We ran r2SCAN on PdPt₂Zn₄ in I4/mmm and found that its Pd–Zn nearest-neighbor distance is 2.60 angstrom and its Pt–Zn nearest-neighbor distance is 2.60 angstrom.
We ran r2SCAN on MgHfZr in P4/nmm and found that its Fermi-level DOS projected onto Hf 5d orbitals (per eV per Hf atom) is 0.87 and its Fermi-level DOS projected onto Zr 4d orbitals (per eV per Zr atom) is 1.07.